LaNb₃O₉ (space group P2₁2₁2₁) / r²SCAN / magnetic moment per atom: 0.00 μ_B/atom